fluorinated (-111) face of monoclinic-phase HfO2 carrying 18.3 fluorine atoms per square nanometer, C atom (bonded to H, 2 C and Hf; one of 5 alike) of intact adsorbed HfCp(NMe2)3, coverage 0.76 × 10¹⁴ cm⁻² by PBEsol ΔSCF on r²SCAN+rVV10 geometries (remark: its lab check passed, but had no case like this; the surface is metastable, as it has a lower form; a bond of the surface opens) => BE(C 1s) relative to E_vac of the surface prior to adsorption (single-line experimental calibration) 291.17 eV
low-cristobalite SiO2 (101) facet terminated by single silanols at 4.9/nm², C atom (in C4H11O2Si; bonded to 2 H, O and C; one of 2 alike) of the adsorbed product of the step O-Si(OEt)3* → O-SiH(OEt)2* + MeCH=O (earlier: Si(OEt)4 binds at O-H and loses OEt as EtOH), coverage 0.61 × 10¹⁴ cm⁻² by r²SCAN ΔSCF on r²SCAN+rVV10 geometries (remark: its lab check passed, but had no case like this; the product may have lower forms) => BE(C 1s) relative to E_vac of the surface prior to adsorption (single-line experimental calibration) 292.36 eV